{"compound": "CsCl-type LiAg", "space_group": "Pm-3m", "method": "phonons alone in r2SCAN, at 300 K", "electron λ_mfp (300 K, r2SCAN) [nm]": 14.2}
{"compound": "Nb8GaC4", "space_group": "C2/m", "method": "phonons alone in r2SCAN, at 300 K", "electron λ_mfp (300 K, r2SCAN) [nm]": 3.0}
{"compound": "FeAl6", "space_group": "Cmcm", "method": "phonons alone in r2SCAN, at 300 K", "electron λ_mfp (300 K, r2SCAN) [nm]": 7.0}
{"compound": "lithium lanthanum nickel germanide (LiLa2Ni4Ge3)", "space_group": "P-4m2", "method": "phonons alone in r2SCAN, at 300 K", "electron λ_mfp (300 K, r2SCAN) [nm]": 2.5}
{"compound": "titanium aluminum carbide (Ti3AlC)", "space_group": "P4/mbm", "method": "phonons alone in r2SCAN, at 300 K", "electron λ_mfp (300 K, r2SCAN) [nm]": 4.3}
{"compound": "molybdenum boride (Mo3B2)", "space_group": "P4/mbm", "method": "phonons alone in r2SCAN, at 300 K", "electron λ_mfp (300 K, r2SCAN) [nm]": 4.5}
{"compound": "YCu4Be intermetallic", "space_group": "P-6m2", "method": "phonons alone in r2SCAN, at 300 K", "electron λ_mfp (300 K, r2SCAN) [nm]": 5.7}
{"compound": "magnesium nickel silicide (MgNi3Si2)", "space_group": "P63/mmc", "method": "phonons alone in r2SCAN, at 300 K", "electron λ_mfp (300 K, r2SCAN) [nm]": 11.5}
{"compound": "YCu4Zn intermetallic", "space_group": "P-6m2", "method": "phonons alone in r2SCAN, at 300 K", "electron λ_mfp (300 K, r2SCAN) [nm]": 6.0}
{"compound": "HfPd6Sn intermetallic", "space_group": "P4/mmm", "method": "phonons alone in r2SCAN, at 300 K", "electron λ_mfp (300 K, r2SCAN) [nm]": 19.1}
{"compound": "hafnium niobium carbide (HfNbC2)", "space_group": "R-3m", "method": "phonons alone in r2SCAN, at 300 K", "electron λ_mfp (300 K, r2SCAN) [nm]": 5.1}
{"compound": "Ho3Cu4Ge4", "space_group": "Immm", "method": "phonons alone in r2SCAN, at 300 K", "electron λ_mfp (300 K, r2SCAN) [nm]": 15.9}
{"compound": "epsilon-Hf3N2", "method": "phonons alone in r2SCAN, at 300 K", "electron λ_mfp (300 K, r2SCAN) [nm]": 7.4}
{"compound": "scandium sulfide (Sc3S4)", "space_group": "Cmmm", "method": "phonons alone in r2SCAN, at 300 K", "electron λ_mfp (300 K, r2SCAN) [nm]": 10.6}
{"compound": "Hf6CN5", "space_group": "C2/m", "method": "phonons alone in r2SCAN, at 300 K", "electron λ_mfp (300 K, r2SCAN) [nm]": 6.7}
{"compound": "Sc3Ni2In3 intermetallic", "space_group": "P-62m", "method": "phonons alone in r2SCAN, at 300 K", "electron λ_mfp (300 K, r2SCAN) [nm]": 5.6}
{"compound": "samarium aluminum germanide (Sm2AlGe6)", "space_group": "C2/m", "method": "phonons alone in r2SCAN, at 300 K", "electron λ_mfp (300 K, r2SCAN) [nm]": 8.9}
{"compound": "lanthanum bismuth selenide (La4BiSe3)", "space_group": "R-3m", "method": "phonons alone in r2SCAN, at 300 K", "electron λ_mfp (300 K, r2SCAN) [nm]": 5.6}
{"compound": "La5AsTe4", "space_group": "Immm", "method": "phonons alone in r2SCAN, at 300 K", "electron λ_mfp (300 K, r2SCAN) [nm]": 6.1}
{"compound": "Ho2SCl2", "space_group": "R-3m", "method": "phonons alone in r2SCAN, at 300 K", "electron λ_mfp (300 K, r2SCAN) [nm]": 3.6}
{"compound": "yttrium cobalt nickel boride (Y2Co2NiB6)", "space_group": "Cmmm", "method": "phonons alone in r2SCAN, at 300 K", "electron λ_mfp (300 K, r2SCAN) [nm]": 7.5}
{"compound": "hexagonal Pd2Ge", "space_group": "P-62m", "method": "phonons alone in r2SCAN, at 300 K", "electron λ_mfp (300 K, r2SCAN) [nm]": 10.8}
{"compound": "zirconium nitride (Zr4N5)", "space_group": "C2/m", "method": "phonons alone in r2SCAN, at 300 K", "electron λ_mfp (300 K, r2SCAN) [nm]": 3.8}
{"compound": "Sc5CO5", "space_group": "C2/m", "method": "phonons alone in r2SCAN, at 300 K", "electron λ_mfp (300 K, r2SCAN) [nm]": 10.3}